DFT results

[r2SCAN] ferroelectric orthorhombic (Pca2_1) Hf₀.₅Zr₀.₅O₂ with 1.56% uncompensated oxygen vacancies (per O site), (111) thin film under -2% biaxial strain, one quasirandom Hf₁₆Zr₁₆O₆₃ supercell (remark: not checked against measurements): ε_r^S (static, mean) = 22.5, out-of-plane static dielectric constant at fixed strain = 24.1, average ion-clamped dielectric constant ε_∞ = 5.08, κ along the long axis a (static, fixed strain) = 19.6, static relative permittivity ε_r along the b axis at constant strain = 23.9, static dielectric tensor component ε_33 at fixed strain, with 3 along the polar axis c = 23.9
[harmonic transition-state theory on RPBE//rev-vdW-DF2] bond scission of adsorbed CH₃C(CH₂)CH₃ that gives CH₃CCH₃* and CH₂* on Si-terminated WSi₂(112) with the tetragonal crystal structure: decadic logarithm of the forward rate coefficient in s⁻¹ at 200 °C = -2.6, decadic logarithm of the forward rate coefficient in s⁻¹ at 300 °C = 0.2, decadic logarithm of the forward rate coefficient in s⁻¹ at 400 °C = 2.2, log10 of the reactive uptake coefficient per gas-surface collision at T = 300 °C = -15.7
[RPBE on rescaled r2SCAN geometries] Rh [Fm3̄m], freestanding 2.2-nm-thick (111)-oriented thin film, 10 monolayers, 300 K, transport along [12̄1] (remark: not checked against measurements; functionals differ widely on its moments): ballistic conductance per unit width = 51.1 G₀/nm, Sharvin conductance per unit cross section G_Sh/A = 1.78 ×10¹⁵ S/m², ballistic conductance per area normalized to the bulk value = 0.788, conductivity normalised by its bulk value at the same constant τ = 0.647
[PBEsol (partly with r2SCAN force constants) + T-matrix and Boltzmann transport] 3C-SiC [F4̄3m], bismuth substitutional on silicon (Bi_Si), +1 charge state, 1 × 10²⁰ defects per cm³, excluding phonon scattering by free carriers (remark: the same calculation in r2SCAN missed its lab check on dopants that give free carriers; from a small supercell, whose images affect the defect strongly): average mass-only phonon-defect scattering rate at 2 THz = 5.7 ns⁻¹, average mass-only phonon-defect scattering rate at 3 THz = 110 ns⁻¹, average mass-only phonon-defect scattering rate at 4 THz = 800 ns⁻¹, average mass-only phonon-defect scattering rate at 6 THz = 100 ns⁻¹, average mass-only phonon-defect scattering rate at 8 THz = 63 ns⁻¹, average mass-only phonon-defect scattering rate at 12 THz = 69 ns⁻¹
[r2SCAN+rVV10] α-cristobalite SiO₂(101) slab bearing 4.9 single silanols (≡Si-OH) per square nanometer of surface, band of the antisymmetric Si-O stretch of O bonded to C and Si (mixed with the skeletal bend at Si bonded to C and three O; one mode per cell) at the reacting site after the step O-H* + SiPh(OMe)3 → O-SiPh(OMe)2* + MeOH, 1.6 nm² supercell (remark: such values missed their lab check in r2SCAN+rVV10; the product may have lower forms): ω_harm = 807 1/cm
[r2SCAN ΔSCF on r2SCAN+rVV10 geometries] Ru(0001)-(2×2) with 0.25 ML of O in hcp sites, surface Ru atom (bonded to 9 Ru, and to C and Al of the adsorbate; 1.1 Å below the adsorbate-free surface's top heavy atom) beside reacted AlMe3 (split into C2H6Al (on O and Ru) and CH3 (on Ru)), coverage 0.99 × 10¹⁴ cm⁻² (remark: its lab check passed, but had no case like this; other products may be lower): binding energy of the Ru 3d5/2 photoemission line (zero at the Fermi level, calibrated using one measured line) = 279.67 eV, Ru 3d5/2 BE shift from the substrate signal = -0.32 eV, Ru 3d5/2 initial-state shift vs. the substrate line = -0.29 eV, screening component of the substrate-referenced ruthenium 3d5/2 binding-energy shift = -0.03 eV
[r2SCAN ΔSCF] GaAs, nitrogen interstitial defect (Nᵢ), charge -1, atom: Ga with 1 N at 1.91 Å and 4 As at 2.42 to 2.69 Å, 1.9 Å from the defect (remark: such values missed their lab check, which had only other elements; one k-point can split like atoms by about 0.3 eV): Ga 2p XPS chemical shift relative to the defect-free host = -0.50 eV, initial-state term of ΔE_B(Ga 2p) (defective minus perfect crystal) = -0.63 eV, screening contribution to the Ga 2p binding-energy shift with respect to the pristine crystal = 0.13 eV
[PBE0-D3(BJ)] gas-phase reaction Ti(MeCp)Et3 → Ti(MeCp)HEt2 + C2H4 (remark: not checked against measurements): ΔH_rxn at 298 K = 130.5 kJ/mol, entropy of reaction, ΔS_rxn (T = 298 K, P = 1 bar) = 144 J/(mol K)
[r2SCAN+rVV10] C at the coincidence interface of Ru(0001) with two sheets of graphene, substituting on the most open Ru site, one solute atom per 0.82 nm², matched at 13:16 surface cells, rotated by 13.9°, graphene strained by -1% and -1% (remark: not checked against measurements; an idealized interface, with no sites tried inside the graphene; the solute relaxes over 1 Å off that site): segregation energy relative to an interstitial site in bulk Ru (negative = favorable segregation) = 0.05 eV
[LAK + Landauer transport] S at the Σ11 (113)[1-10] symmetric tilt grain boundary in fcc Ir, substituting for Ir, 1.17 solute atoms per nm² (remark: the same calculation in r2SCAN missed its lab check on pure metals' clean boundaries; may not be converged): RA_doped − RA_clean = 0.060 fΩ m², specific resistance = 0.358 fΩ m², R̄ = 41.8 %, Landauer–Büttiker conductance per unit area = 1.166 ×10¹⁵ S/m²
[ωB97M-V/SMD//B3LYP-D4] aqueous cleavage of the Si-Si bond of Si(OSiH3)(SiH3)2-SiH3 (a cluster model of silicon under its native oxide) by F⁻, associative attack at 1 molar etchant, with 3 more water molecules included explicitly (remark: this method missed its lab check; no saddle was found, so a constrained structure stands in for it): electronic energy of TS2 (Si–Si bond cleavage) relative to separated reactants = 5.9 kJ/mol
[r2SCAN] a-InGaZnO₄, O atom (bonded to 2 In and 2 Zn; 2.82 Å from the defect) at an O vacancy (charge 0; the missing O was bonded to 3 In and 1 Ga; nearest metals Ga at 1.4 Å, In at 1.9 Å, In at 2.2 Å, In at 2.6 Å and Ga at 3.4 Å) (remark: not checked against measurements; a learned potential made the glass; with the core hole its sign may differ): initial-state contribution to the O 1s binding energy shift from the average over O atoms in the defect-free film = -0.50 eV, O 1s binding energy shift without final-state effects, relative to the same atom in the absence of the defect = 0.06 eV
[ωB97M-V//PBE0-D3(BJ)] gas-phase reaction Pt(MeCp)HMe2 → Pt(MeCp)Me + CH4 (remark: not checked against measurements; a ground state's spin is unsure): ΔH_rxn at 298 K = 100.5 kJ/mol, free energy change ΔG for the reaction at 298 K, 1 bar = 58 kJ/mol, free energy change ΔG for the reaction at 500 K, 1 bar = 27 kJ/mol, free energy change ΔG for the reaction at 700 K, 1 bar = -3 kJ/mol
[HSE06] hexagonal La₂O₃, vacant oxygen site (Va_O), charge -2, spin 1, on the O site with 4 La at a mean 2.39 Å, about C3v symmetry, nucleus: La with 7 O at 2.37 to 2.77 Å, 6.02 Å from the atom with the most spin (remark: hardly checked against measurements for such a metal; the orbital term is left out, and may be large; the isotropic part lacks core polarization): eigenvalue of the ¹³⁹La hyperfine interaction tensor with the smallest absolute value = -54.8 MHz, principal ¹³⁹La hyperfine coupling of second-largest magnitude = -54.8 MHz, eigenvalue of the ¹³⁹La hyperfine interaction tensor with the largest absolute value = -71.7 MHz
[ωB97X-D3(BJ)] gaseous WCl5(AsH3)⁺, singlet, cation of: (arsine)pentachlorotungsten: net atomic charge of tungsten in the Hirshfeld scheme = 0.55 e, lowest Hirshfeld partial charge on any Cl atom = -0.01 e, maximum Cl partial atomic charge (Hirshfeld) = 0.07 e, Hirshfeld charge on the arsine ligand = 0.41 e
[HSE06] substitutional N at the O site in a-InGaZnO with In:Ga:Zn = 2:1:2, first shell of the O site before the defect is introduced: Zn at 1.97 Å, In at 2.04 and 2.09 Å (remark: a learned potential made the glass; not checked against measurements, and a related check on crystals missed; a single hole may be bound too weakly; one site in one model): charge-state transition level (0/1+) under the CBM = 0.80 eV, charge-state transition level (1-/0) under the CBM = 0.07 eV, charge-state transition level (0/1+) referenced to the VBM = 1.58 eV, charge-state transition level (1-/0) referenced to the VBM = 2.31 eV